Calculations on the (101) surface plane of Mn5Ga12 [Amm2] with DFT (r2SCAN) yield a surface energy of 1.0 J/m^2.

With DFT (r2SCAN), we obtain for the (100) surface plane of Mg3Ni2 [P4132] (spin polarization neglected) a surface energy of 1.1 J/m^2.

With r²SCAN+rVV10, we obtain for the (100) surface plane of PbCdI4 [I41/a] a surface energy of 0.2 J/m^2.

Calculations on the (0001) surface plane of BaHf2N3 [P63/mmc] with DFT (r2SCAN) yield a surface energy of 0.5 J/m^2.